Computed values

Compound & Symmetry & System & Theory & Remark & Result & expt. \\
\hline
Sr2Rh4CuSb3 & P-4m2 & neutral Rh vacancy (site 3 of 3), 30-atom cell, from the pure elements & OFR2 & doubtful: it includes the strain energy of another functional's geometry & formation energy 0.59 eV & - \\
niobium gold aluminum carbide (Nb$_4$AuAlC$_2$) & P-6m2 & - & WC & doubtful: it includes the strain energy of another functional's geometry & formation energy -0.55 eV/atom & - \\
TiNb2Mo3 & P4/mmm & (110) surface, 9.0 Å film & PBEsol & - & surface energy 2.63 J/m2 & - \\
barium nickel germanide (BaNiGe) & Pnma & (100)-oriented surface, 8.8 Å thick layer & LDA & - & density of states within about 0.2 eV of the Fermi level 0.797 states/eV per atom & - \\
zinc orthostannate (Zn$_2$SnO$_4$) & Cmmm & (110)-oriented surface, 4.8 Å thick layer & r2SCAN & - & electron affinity 4.12 eV & Zn2SnO4 (Fd-3m): electron affinity 4.33 eV \\
lutetium cadmium sulfide (LuCd$_{17}$S$_{18}$) & R3m & - & HSE06 & - & theoretical widest gap near the Fermi level 2.183 eV; theoretical gap between filled and empty levels 0.000 eV & - \\
4H-silver iodide & P6$_3$mc & two-dimensional (2D) nanosheet, thickness 1 layer & r2SCAN & - & mean electron effective mass 0.37 m_e & - \\
SrCuGe & P4/nmm & neutral Sr-on-Cu antisite, 24-atom cell & r2SCAN & - & mean outward shift of the defect site's first shell of neighbours 0.316 Å; largest shift of a host atom 0.327 Å & - \\
Hf$_2$Co$_2$In intermetallic & P4/mbm & (100)-oriented surface, 7.1 Å thick layer & HSEsol & - & theoretical band gap 0.00 eV & - \\
La3Pd & Cmcm & (110) surface, 7.3 Å film & HSE06 & - & theoretical band gap 0.00 eV & - \\
lead tin telluride (PbSn$_2$Te$_3$) & Immm & (100)-oriented surface, 6.7 Å thick layer & N12 & doubtful: it includes the strain energy of another functional's geometry & surface energy 0.34 J/m2 & - \\
ordered Hf$_{0.75}$Ti$_{0.25}$Te$_2$ & R-3m & - & rev-vdW-DF2 & - & elastic constant C33 37.21 GPa; elastic constant C44 5.98 GPa; Poisson's ratio (Hill average) 0.284 & - \\